DFT results

When Pd7Cu3 (space group C2/m) is calculated with r2SCAN meta-GGA, the bare plasma frequency ωpl is 4.88 eV, the rms Fermi velocity ⟨v_F²⟩^(1/2) is 3.54 ×10⁵ m/s, the product of resistivity and mean free path is 9.38 ×10⁻¹⁶ Ω m², the lowest plasma frequency ωp is 4.40 eV, the maximum Drude plasma frequency is 5.19 eV and the product of resistivity and electron mean free path along the most favourable axis is 8.06 ×10⁻¹⁶ Ω m².

We ran r2SCAN meta-GGA on Pd₂PtAu₆ intermetallic (space group C2/m, #12) and found that its bare plasma frequency ωpl is 6.03 eV, its rms Fermi velocity ⟨v_F²⟩^(1/2) is 8.88 ×10⁵ m/s, its product of resistivity and mean free path is 12.5 ×10⁻¹⁶ Ω m², its lowest plasma frequency ωp is 5.50 eV, its maximum Drude plasma frequency is 6.45 eV and its product of resistivity and electron mean free path along the most favourable axis is 11.6 ×10⁻¹⁶ Ω m².

We ran r2SCAN meta-GGA on Sr₃Pd₂Au₉ intermetallic (space group Immm, #71) and found that its bare plasma frequency ωpl is 4.04 eV, its rms Fermi velocity ⟨v_F²⟩^(1/2) is 6.61 ×10⁵ m/s, its product of resistivity and mean free path is 21.1 ×10⁻¹⁶ Ω m², its lowest plasma frequency ωp is 3.35 eV, its maximum Drude plasma frequency is 4.37 eV and its product of resistivity and electron mean free path along the most favourable axis is 17.5 ×10⁻¹⁶ Ω m².

We ran r2SCAN meta-GGA on Pd2InGa2 (space group P-3m1) and found that its bare plasma frequency ωpl is 5.59 eV, its rms Fermi velocity ⟨v_F²⟩^(1/2) is 8.74 ×10⁵ m/s, its product of resistivity and mean free path is 14.7 ×10⁻¹⁶ Ω m², its lowest plasma frequency ωp is 5.05 eV, its maximum Drude plasma frequency is 5.85 eV and its product of resistivity and electron mean free path along the most favourable axis is 13.7 ×10⁻¹⁶ Ω m².

When Hf3Al3C (space group Fd-3m) is calculated with r2SCAN meta-GGA, the bare plasma frequency ωpl is 2.36 eV, the rms Fermi velocity ⟨v_F²⟩^(1/2) is 2.28 ×10⁵ m/s and the product of resistivity and mean free path is 22.4 ×10⁻¹⁶ Ω m².

When D022 TaAl3 (space group I4/mmm) is calculated with r2SCAN meta-GGA, the bare plasma frequency ωpl is 1.88 eV, the rms Fermi velocity ⟨v_F²⟩^(1/2) is 3.41 ×10⁵ m/s, the product of resistivity and mean free path is 58.5 ×10⁻¹⁶ Ω m², the lowest plasma frequency ωp is 1.86 eV, the maximum Drude plasma frequency is 1.92 eV and the product of resistivity and electron mean free path along the most favourable axis is 50.8 ×10⁻¹⁶ Ω m².

When Y₂Pd₉Ag intermetallic (space group P4/mmm, #123) is calculated with r2SCAN meta-GGA, the bare plasma frequency ωpl is 3.65 eV, the rms Fermi velocity ⟨v_F²⟩^(1/2) is 3.22 ×10⁵ m/s, the product of resistivity and mean free path is 15.0 ×10⁻¹⁶ Ω m², the lowest plasma frequency ωp is 3.11 eV, the maximum Drude plasma frequency is 3.90 eV and the product of resistivity and electron mean free path along the most favourable axis is 14.1 ×10⁻¹⁶ Ω m².

When nickel ruthenium arsenide (NiRu₃As₈) (space group P2/m, #10) is calculated with r2SCAN meta-GGA, the bare plasma frequency ωpl is 2.41 eV, the rms Fermi velocity ⟨v_F²⟩^(1/2) is 3.09 ×10⁵ m/s, the product of resistivity and mean free path is 31.6 ×10⁻¹⁶ Ω m², the lowest plasma frequency ωp is 1.60 eV, the maximum Drude plasma frequency is 3.22 eV and the product of resistivity and electron mean free path along the most favourable axis is 21.9 ×10⁻¹⁶ Ω m².